crystal; case; functional; remark; surface reaction barrier from the adsorbed reactant, E_act [eV]; TS energy vs. separated reactants [eV]
α-cristobalite SiO2(101) with 4.9 single silanols per nm²; "reaction O-Mn(C5H5)* + N2H4 → O-Mn(NHNH2)* + CpH (co-reactant's ligand exchange; following O-H* + MnCp2 → O-Mn(C5H5)* + CpH; the grafted Mn is bonded to one O and one OH of the surface), 1.63 nm² cell"; r2SCAN+rVV10; "this method missed its lab check on barriers; the reference surface isn't in its lowest form"; 1.04; -0.04